DFT results

Y3Ag2Al (P4/mmm) by rev-vdW-DF2 → average volume per atom 23.6 Å^3/atom
ZrHfS3Se (P3m1) by HSE (remark: doubtful: it includes the strain energy of another functional's geometry) → formation energy -1.69 eV/atom
IrRh2Pt (I-4m2) by TPSS (remark: doubtful: it includes the strain energy of another functional's geometry) → formation energy 0.00 eV/atom
B20 MnSi (P213) by MACE-MPA-0 (machine-learned potential) → lowest ω_opt(Γ) (< 0 if imaginary) 172.9 1/cm
Mg9CdIn2 (P-3m1) by GGA-PBEsol → average volume per atom 21.9 Å^3/atom
Bi4AsPSe3S (Cm) by GGA-PBEsol → bulk modulus K 39 GPa
PdAl2 (I4/mmm) by GGA-PBEsol → calculated bandgap 0.00 eV
Zr2AlSi2 (C2/c) by GGA-PBEsol → Debye temperature from elastic wave velocities 506.9 K